Compound & Functional & Remark & Enthalpy change of the reaction at 298 K [kJ/mol] \\
\hline
abstraction reaction RhF$_{6}$ + CH$_{3}$ → RhF$_{5}$ + CH$_{3}$F in the gas phase & r2SCAN-D4//ωB97X-D3(BJ) & the same calculation in ωB97M-V missed its lab check on transition metals' reaction enthalpies & -178.2 \\